## HgC12F23 [P-1]
rev-vdW-DF2 results
formation energy: -1.13 eV/atom

## ReTe2 [P-1]
r2SCAN+rVV10 results
formation energy: -0.10 eV/atom

## Pb2Mn5O12 [P-1]
r2SCAN+U+rVV10 results
formation energy: -1.75 eV/atom

## Zn2BeS3 [Cmc21]
r2SCAN+rVV10 results
formation energy: -1.05 eV/atom

## SrSn2As2 [R-3m]
r2SCAN+rVV10 results
formation energy: -0.66 eV/atom

## Sr3CrO5 [P4/nmm]
r2SCAN+U results
formation energy: -2.81 eV/atom

## Ni2Pt9CuZn3Al [Pmmm]
r²SCAN results
formation energy: -0.45 eV/atom

## YBiTeO6 [P2_12_12_1]
HSE06 results
formation energy: -1.88 eV/atom

## WSb2O6 [P1]
r2SCANh results
formation energy: -1.80 eV/atom

## CuAlCOCl4 [P-1]
r2SCAN+rVV10 results
formation energy: -1.27 eV/atom

## MoCoGe [F-43m]
r²SCAN results
formation energy: 0.01 eV/atom

## Sc2Hf2C3N [R-3m]
r²SCAN results
formation energy: -1.17 eV/atom

## LiMg14InSeS15 [Cm]
HSE06 results
formation energy: -1.50 eV/atom

## Cd14GeTe16 [I-42m]
r2SCAN+rVV10 results
formation energy: -0.46 eV/atom

## CuF3 [R-3c]
r²SCAN results
formation energy: -1.66 eV/atom

## D022-TiGa3
r²SCAN results
formation energy: -0.40 eV/atom

## KLa2AlTa2O10 [C2/c]
r²SCAN results
formation energy: -3.33 eV/atom

## SmTiO2N [Pc]
r2SCANh results
formation energy: -3.01 eV/atom

## LaP5O14 [P21/c]
r²SCAN results
formation energy: -2.54 eV/atom

## ZnMo2O4 [Pmma]
r2SCAN+U results
formation energy: -1.74 eV/atom

## LaPrSn6 [Amm2]
r²SCAN results
formation energy: -0.55 eV/atom

## VO [C2/m]
r²SCAN results
formation energy: -2.23 eV/atom
experiment: VO (Fm-3m): formation enthalpy -100 kcal/mol (298 K)

## LuHfTiRu3 [P3m1]
r²SCAN results
formation energy: -0.69 eV/atom

## Zn2Hf5O12 [P-1]
PBE0 results
formation energy: -3.13 eV/atom